Computed values

When interstitial H (H_i) in KNa2P3O9 (space group P-1) is calculated with DFT-HSE06, the transition level ε(+/-) measured from the VBM is 4.09 eV and the transition level ε(+/-) measured down from the CBM is 3.07 eV. When a (100)-oriented Sr3As4 surface (space group Fdd2) (terminated by 2 As, with 3 Sr beneath, from the bulk band edges) is calculated with r2SCAN+rVV10, the electron affinity χ is 3.18 eV. When interstitial S in Bi2Se2S (space group Pnma) (in the growth that favours it most) is calculated with r2SCAN+rVV10 with HSE06 band edges, the E_f(q = +2, E_F = E_VBM) is 0.00 eV, the E_f(q = +1, E_F = E_VBM) is 0.87 eV, the E_f(q = 0, E_F = E_VBM) is 1.08 eV, the E_f(q = -1, E_F = E_VBM) is 2.95 eV and the E_f(q = -2, E_F = E_VBM) is 3.79 eV. When W interstitial migration in wurtzite GaN (3+ charge state, unpaired electrons: 1) is calculated with DFT-HSE06 (remark: this method missed its lab check), the migration barrier in the (0 0 1) plane is 1.45 eV. We ran DFT-r2SCAN on a (100)-oriented SnGe4O9 surface (space group C2) (O-terminated, with Ge (out of GeO), O (out of GeO) and O beneath, from the bulk band edges) and found that its E_vac − E_VBM is 7.66 eV. When a (103)-oriented TbFe2Si2 surface (space group I4/mmm) (Fe-terminated, with Si beneath) is calculated with DFT-r2SCAN, the specific surface energy is 1.63 J m⁻². We ran r2SCAN+rVV10 on a (001)-oriented AlPS4 surface (space group P222) (terminated by 2 S, with AlP and 2 S beneath) and found that its averaged surface energy E_surf is 0.11 J m⁻² and its mean direction-averaged surface stress (tensile positive) is 0.1 N/m. We ran DFT-HSE06 on a (010)-oriented CaS3O10 surface (space group P21/c) (terminated by O (out of SO), with O, O, S (out of SO) and SO beneath, from the bulk band edges) and found that its electron affinity χ is 2.72 eV. When F on S's site in Ag2ZnSiS4 (space group Pc) (site 2a at 0.82 0.34 0.72, in the growth that favours it most) is calculated with r2SCAN with HSE06 band edges, the formation energy with the Fermi level at midgap is 1.24 eV. We ran DFT-r2SCAN on the (0001) surface of Li3Al2 (space group R-3m) (ending in Li over Li and Al) and found that its work function Φ is 2.88 eV. When a hole trapped by its own lattice distortion in Cs3AsS4 (space group Pnma) is calculated with r2SCAN+rVV10, the E_trap is 0.51 eV, the E_t − E_v is 1.48 eV and the lattice deformation energy is 0.97 eV. We ran DFT-HSE06 on a Cu vacancy (VCu) in CuGeAsS (space group R3m) and found that its transition level ε(0/-) measured from the VBM is 0.07 eV and its transition level ε(0/-) measured down from the CBM is 0.32 eV. We ran DFT-HSE06 on a Si antisite on the N site (SiN) in α-Si3N4 (space group P31c) (site 2a: 0 0 0.29) (remark: further charges may be stable) and found that its emission linewidth at 300 K for hole capture by the -1 charge state is 0.64 eV. When a (001)-oriented Sc2GeO5 surface (space group C2/c) (terminated by half a plane of O, with GeO, Sc, half a plane of O and O beneath) is calculated with DFT-r2SCAN, the occupied surface-state energy relative to the VBM is 0.46 eV, the energy separation of unfilled surface states below the conduction-band bottom is 0.12 eV and the direction-averaged surface stress (tensile positive) is 0.4 N/m. When a (10-1)-oriented Bi3ScSe6 surface (space group P21/m) (terminated by Bi (out of BiSe), with Se (out of BiSe) and Se beneath, from the bulk band edges) is calculated with DFT-HSE06, the electron affinity χ is 3.57 eV. We ran r2SCAN+rVV10 with HSE06 band edges on interstitial H (H_i) in BaB2Se4 (space group Cccm) (in the growth environment that most promotes this defect) and found that its formation energy with the Fermi level at midgap is 1.78 eV.